Simulation summary

Ge on Ga's site with added H near the interface of Al2O3 on GaN(0001), 3.5 Å into the GaN from interface 1, the Ga face, (0001), of GaN against Al2O3 by DFT-r2SCAN (remark: one site in one model; shallow levels aren't counted; the passivant doesn't stay bonded at the defect; its depth differs with its charge) → stable charge state at the VBM of GaN 2 e, stable charge state for the Fermi level at the GaN conduction band minimum 0.00 e
a Ga vacancy near the interface of SiO2 on GaN(1-100), 6.2 Å into the GaN from interface 2, at a site bonded to 4 N by DFT-HSE06 (remark: one site in one model; shallow levels aren't counted; the defect moves or rebonds away from this site) → stable charge state at the VBM of GaN 3 e, stable charge state for the Fermi level at the GaN conduction band minimum -3 e
an N vacancy with added F near the interface of Si3N4 on the polar faces of GaN, 3.4 Å into the amorphous Si3N4 from interface 1, the Ga face, (0001), of GaN against Si3N4 by HISS (remark: one site in one model; shallow levels aren't counted) → stable charge state at the VBM of GaN 2 e, stable charge state for the Fermi level at the GaN conduction band minimum 0.00 e